DFT results

Compound	Symmetry	Case	Theory	Result
LiAgF4	P2_1/c, No. 14	(001)-oriented surface, 12.1 Å film	DFT-r2SCAN	surface energy 0.2 J/m2
SnSeS	Imma, No. 74	(110)-oriented surface, 8.1 Å film	PBE+D3(BJ)	calculated smallest direct gap 0.670 eV